Computed values

Compound & System & Method & Remark & Result \\
\hline
gaseous NiCl2(NCMe) & name: (acetonitrile)dichloronickel & G0W0@ωB97X-D3(BJ)//ωB97X-D3(BJ) & not checked against measurements & ionisation energy of occupied level 25, counted from the highest, degenerate levels grouped 17.2 eV; ionisation energy of occupied level 26, counted from the highest, degenerate levels grouped 17.5 eV; ionisation energy of occupied level 27, counted from the highest, degenerate levels grouped 19.0 eV; ionisation energy of occupied level 28, counted from the highest, degenerate levels grouped 19.0 eV; ionisation energy of occupied level 29, counted from the highest, degenerate levels grouped 23.5 eV; ionisation energy of occupied level 30, counted from the highest, degenerate levels grouped 23.8 eV \\
gaseous Mo(PhEt)(CO)3 & name: tricarbonyl(ethylbenzene)molybdenum & G0W0@ωB97X-D3(BJ)//ωB97X-D3(BJ) & not checked against measurements & ionisation energy of occupied level 25, counted from the highest, degenerate levels grouped 25.5 eV; ionisation energy of occupied level 26, counted from the highest, degenerate levels grouped 27.4 eV; ionisation energy of occupied level 27, counted from the highest, degenerate levels grouped 33.3 eV \\
gaseous Ti(NEt2)4 & name: tetrakis(diethylamido)titanium & G0W0@ωB97X-D3(BJ)//ωB97X-D3(BJ) & not checked against measurements & ionisation energy of occupied level 25, counted from the highest, degenerate levels grouped 26.7 eV \\